compound  space group  method  remark  E_mix (ref. Mg3Al2Se6 and Ca3Al2Se6, both R3) [meV per atom]
CaMg2Al2Se6  P1  optPBE-vdW  doubtful: the cell and its end members may not have kept one structure  21.69